First-principles data

KO8 (F222) | GGA-PBEsol | lattice constant a 7.122 Å | unit cell dimension b 7.200 Å | lattice constant c 10.68 Å | density ρ 2.027 g/cm^3 | average nearest-neighbor distance 1.396 Å